Crystal, Symmetry, Functional, Remark, Energy of formation [eV/atom]
ordered Hf0.5Ti0.5Ni3, "Cmmm, orthorhombic", SevenNet-0 (machine-learned potential), -, -0.48
BaIrPdO6, P312, LDA, doubtful: it includes the strain energy of another functional's geometry, -1.45
SnAg4In3, "P-6m2, hexagonal", r2SCAN+SOC, -, 0.09
Sc2ZnAl3, "R-3m, rhombohedral", GGA-PBEsol, -, -0.48
Mo2Si, "P-3m1, trigonal", HSE, -, -0.03
Zr3TiNb2N6, "C2/m, monoclinic", GGA-PBEsol, -, -1.65
Fr3At2IBr3Cl3, "Cm, monoclinic", GGA-PBEsol, -, -1.19
W2TiMoTe8, Pmm2, rVV10, -, -0.14
ordered BeSe0.5S0.5, "Cmmm, orthorhombic", r²SCAN, -, -1.02
Fr2Li2ZnCuPo4, "C222, orthorhombic", PET-MAD-S 1.6 (machine-learned potential), -, -0.70
Ti6PtSn, "Pm-3, cubic", LDA, doubtful: it includes the strain energy of another functional's geometry, -0.51
SrMgAgSn2, "I-4m2, tetragonal", SevenNet-l3i5 (machine-learned potential), -, -0.42
MoPtTe4, "P-3m1, trigonal", MACE-MPA-0 (machine-learned potential), doubtful: it includes the strain energy of another functional's geometry, -0.17
HgGa2Se4, "P-42m, tetragonal", PET-OMAD-S+D3(BJ) (machine-learned potential), -, -0.43
InMoO4F, "C2/m, monoclinic", GGA-PBEsol, -, -2.01
KNaRbIrH6, "F-43m, cubic", r²SCAN, -, -0.39